{"compound": "Pb2HfTiO6", "space_group": "P4mm", "method": "PBE", "incompressibility [GPa]": 100}
{"compound": "Ta₂NbC₃", "space_group": "P3, #143", "method": "SevenNet-l3i5 (machine-learned potential)", "incompressibility [GPa]": 248}
{"compound": "HfZrRe₂Si₂", "space_group": "Amm2, #38", "method": "PET-OMAD-S (machine-learned potential)", "incompressibility [GPa]": 211}
{"compound": "In₃GaTe₂Se₂", "space_group": "P3m1, #156", "method": "PET-OMAD-S+D3(BJ) (machine-learned potential)", "incompressibility [GPa]": 34}